Computed values

According to PBE, monoclinic Na2CO3 has an electron effective mass of 0.61 m_e.

At the PBE level, AuAlS2 (P63/mmc) shows an electron effective mass of 0.30 m_e.

According to LDA, Li2CdSnS4 (Pmn21, #31) (+2.4% biaxial strain in the (001) plane) has an electron effective mass of 0.24 m_e.

According to r2SCAN, LiAuTe (Fddd, #70) has an electron effective mass of 0.37 m_e.

At the r²SCAN+rVV10 level, CdMnTe2 (P3m1) (remark: not the ground state) shows an electron effective mass of 0.10 m_e.

At the PBEsol level, TeSe2 (P43212, #96) shows an electron effective mass of 0.22 m_e.

At the PBE level, Sr2HfSnO6 (P4/m, #83) (remark: doubtful) shows an electron effective mass of 0.47 m_e.

At the PBE level, ScCdInO4 (Imma, #74) (-1.5% uniaxial strain along [100]) shows an electron effective mass of 0.26 m_e.

According to LDA, Ga5P4As (R3m, #160) has an electron effective mass of 0.31 m_e.

At the RPBE level, CdBeSSe (P3m1, #156) shows an electron effective mass of 0.16 m_e.

According to LDA, BaCaZr2O6 (Pm) has an electron effective mass of 0.55 m_e.

At the PBE level, KLaTi2O6 (Pmm2, #25) (on the lattice of KLaHf2O6) shows an electron effective mass of 1.55 m_e.